DFT results

We ran PBEsol on a neutral Y vacancy in YB6 (space group Pm-3m) (28-atom cell, Y-rich) (remark: doubtful: it includes the strain energy of another functional's geometry) and found that its formation energy is 3.35 eV.